Calculated properties

* an O dangling bond (backed by two Al) with added H near the interface of amorphous Al2O3 on monolayer MoS2, 1.2 Å into the amorphous Al2O3 from interface 1: r²SCAN+rVV10 (remark: one site in one model; a lower structure may be missing; not checked against measurements) binding energy (positive if bound) relative to interstitial H 6.5 Å into the amorphous Al2O3 (Fermi level at the VBM of monolayer MoS2) 1.44 eV, binding energy (positive if bound) relative to interstitial H 6.5 Å into the amorphous Al2O3 (Fermi level at mid-gap of monolayer MoS2) 1.58 eV, binding energy (positive if bound) relative to interstitial H 6.5 Å into the amorphous Al2O3 (Fermi level at the CBM of monolayer MoS2) 1.58 eV